First-principles data

formula & symmetry & functional & mean distance from the Cu site to its 2 nearest neighbours [Å] \\
\hline
RbCuSeTe₂ & C2/c & r²SCAN & 2.563 \\